At the r2SCAN meta-GGA level, La3Cu2AgIn3 in P-62m shows an average Bader volume of La of 24.2 Å3, an average Bader volume of Cu of 22.2 Å3, an average Bader volume of Ag of 23.0 Å3 and an average Bader volume of In of 26.4 Å3. According to r2SCAN meta-GGA, ZrRhPtGa in I-4m2, tetragonal has a NN Rh–Ga separation of 2.79 Å, a NN Zr–Pt separation of 2.79 Å and a NN Zr–Rh separation of 2.79 Å. According to r²SCAN+rVV10, GeCl3F in Cmc2_1, orthorhombic has a mean atomic volume of 26.6 Å^3/atom. According to r²SCAN+rVV10, NaGaGeTe3 in Cmcm, orthorhombic has a per-atom electron population of the occupied Ga(4s) states of 1.2, an occupied Ga 4s band centre relative to E_F of -7.45 eV, a per-atom electron population of the occupied Ga(4p) states of 1.9, a per-atom electron population of the occupied Ge(4s) states of 1.9, an occupied Ge 4s band centre relative to E_F of -7.11 eV and a per-atom electron population of the occupied Ge(4p) states of 2.0.